DFT-PBE gives monoclinic ordered Hf₀.₂₅Ti₀.₇₅Si (#11) (+3% biaxial strain in the (001) plane) a density of states within about 0.4 eV of the Fermi level of 0.440 states/eV per atom, an energy relative to the unstrained cell of 23.34 meV/atom and a mean in-plane stress, positive in tension of 7.935 GPa.

DFT-PBEsol gives rhombohedral CoFe (#166) (on the lattice of FePd) a mean distance to the nearest neighbour of 2.642 Å and a mean distance from the Co site to its 12 nearest neighbours of 2.659 Å.

DFT-PBE predicts that tetragonal Ni₃Ti₄P₈ (#115) (-0.8% biaxial strain in the (001) plane) has a strain normal to the (001) plane of 0.784 %.

SevenNet-0 (machine-learned potential) predicts that monoclinic zirconium dioxide (#12) has a formation energy of -3.33 eV/atom. Experimentally, ZrO2 (baddeleyite, P21/c) has a formation enthalpy of -1101 kJ/mol (298.15 K).

LAK gives monoclinic PbGe₅ (#12) (+3% uniaxial strain along [100], other dimensions held) a density of states within about 0.4 eV of the Fermi level of 0.174 states/eV per atom.

PBE+D3(BJ) gives trigonal ordered W₀.₅Mo₀.₅S₁.₅Se₀.₅ (#156) (-3% biaxial strain in the (0001) plane) a static dielectric constant of 12.9.

DFT-PBE predicts that orthorhombic AgMo (#65) (-2.4% uniaxial strain along [100]) has a lowest optical phonon at the zone centre (negative if imaginary) of 46.42 cm⁻¹.

LAK predicts that tetragonal AlFe₂Mo (#139) (remark: doubtful: it relaxed to a cell whose proportions differ from the given one's by over 8%) has a net magnetic moment of 0.00 μB/atom.